DFT results

According to GGA-PBEsol, the (101) surface of Rh5AgIn4 in P4/mmm (6.2 Å film) has a surface energy σ of 2.02 J/m^2.
According to HSE, the (100) surface plane of Mg-Hf-Ga compound Mg2HfGa5 in I4/mmm, no. 139 (film thickness 4.0 Å) (remark: doubtful: it includes the strain energy of another functional's geometry) has a surface energy σ of 1.03 J/m^2.
At the MACE-MPA-0 (machine-learned potential) level, the (110) surface plane of platinum palladium arsenide PtPd8As2 in C2/m, no. 12 (film thickness 3.8 Å) shows a surface energy σ of 1.18 J/m^2.
At the TM level, the (010) surface plane of mercury gallium selenide HgGa2Se2 in C2/m, no. 12 (film thickness 7.5 Å) (remark: doubtful: it includes the strain energy of another functional's geometry) shows a surface energy σ of 0.54 J/m^2.